First-principles data

With PBEsol, we obtain for the band of the symmetric Al-C stretch of CH3 bonded to Al (the lower in wavenumber of 2 such; one mode per cell) at the reacting site after the step O-SiMe3* + Al2Me6 → O-Al2Me5* + SiMe4 (earlier: SiMe3(NMe2) binds at O-H and loses NMe2 as HNMe2) on α-cristobalite SiO2(101) with 4.9 single silanols per nm² (1.6 nm² cell) (remark: the product may have lower forms) a mean length of the stretching bonds of 1.967 Å. Calculations on the band of the C-H stretch of CH bonded to two C and Ru (5 modes per cell) at the reacting site after the step N-H* + RuCp2 → N-Ru(C5H5)* + CpH on β-Si3N4(0001) (NH2: 6.0 nm⁻², NH: 6.0 nm⁻²) (simulation cell of 1.5 nm²) with HSE06-D3(BJ) (remark: the product may have lower forms) yield a mean length of the stretching bonds of 1.081 Å.